Computed values

When Mn in an interstitial position in α-Si₃N₄ is calculated with hybrid DFT (HSE06), the distance from the Mn atom to its nearest neighbour, N (charge +2) is 2.21 Å, the distance from the Mn atom to its nearest neighbour, N (charge +1) is 2.39 Å, the distance from the Mn atom to its nearest neighbour, N (charge 0) is 2.29 Å, the distance from the Mn atom to its nearest neighbour, Si (charge -1) is 2.40 Å and the distance from the Mn atom to its nearest neighbour, N (charge -4) is 2.18 Å. We ran DFT (r2SCAN) on substitutional Mn on the Al site in w-AlN and found that its distance from the Mn atom to its nearest neighbour, N (charge -1) is 2.06 Å and its displacement of the Mn atom from the lattice site (charge -1) is 0.02 Å.